Computed values

r²SCAN predicts that the recoil ejection of ZnF from the surface of (101̄0) facet of wurtzite-structure ZnO, bare before replacement of O by 2 F at 0.7 nm⁻² (ZnF with its bridging ligands kicked collectively along the outward normal, 2 Zn–O + 1 Zn–F + 1 F–Zn bonds to the surface, Zn depth 1.36 Å below the top atom, cell area 1.34 nm², 0 K) has a ⟨d(Zn-O)⟩ to the surface before the kick of 1.94 Å, a r(Zn–F) of the bond to the substrate prior to the kick of 2.10 Å, a r(F–Zn) of the bond to the substrate prior to the kick of 2.08 Å, a d_Zn–F (intragroup, before kick) of 1.91 Å, a group Bader charge q_Bader before recoil of 0.62 e and a q_Bader of the kicked Zn (before the kick) of 1.36 e.